DFT results

Cd2P2O7 (C2/m) / r²SCAN (remark: without LO-TO splitting) / highest phonon wavenumber at q = 0 (without LO–TO splitting) 1090 cm^-1
GeBiTe2Se (C2) / Hartree-Fock+SOC (remark: doubtful: it includes the strain energy of another functional's geometry) / formation energy referenced to the P-31m phases of GeBiTe3 and GeBiSe3 4.356 meV per atom
rock-salt hafnium mononitride (Fm-3m), +5.4% shear, axes [001] and [110] / PET-OMAD-S (machine-learned potential) / softest optical mode frequency at q = 0 (negative if unstable) 496.1 cm^-1
VZrGe (I4/mmm) / r²SCAN / electronic density of states near the Fermi level (within about 0.2 eV) 0.505 states/eV per atom